Simulation summary

At the r²SCAN+rVV10 level, parallel two-layer GaSe with the top layer sliding from BccB to CaaC over an AbbA bottom layer (under a vertical pressure of 2 GPa, sites lettered from the bottom, anions in capitals) (remark: not checked against measurements) shows a C12 component of the monolayer's 2D stiffness tensor of 20.4 N/m.